{"formula": "SnS", "sg": "Pnma", "case": "(0 1 0)-oriented surface, 6.0 Å thin film", "xc": "rVV10", "VBM depth below vacuum [eV]": 5.03, "measured": "SnS (Pnma): ionisation energy 4.71 eV (single crystal, 300 K, XPS)"}
{"formula": "In2PSb", "sg": "R3m", "case": "(11-20) surface, 6.6 Å film", "xc": "DFT (PBE)", "VBM depth below vacuum [eV]": 4.73}
{"formula": "Pb3SSe2", "sg": "Immm", "case": "(0 0 1)-oriented surface, 12.8 Å thin film", "xc": "DFT (PBEsol)", "VBM depth below vacuum [eV]": 4.68}
{"formula": "AlN", "sg": "F-43m", "case": "(110) surface, 9.3 Å film", "xc": "HSE06@PBE", "VBM depth below vacuum [eV]": 6.64, "measured": "AlN (P63mc): ionisation energy 9.5 eV (air-exposed epitaxial film, unchanged after sputter and anneal, synchrotron ARUPS)"}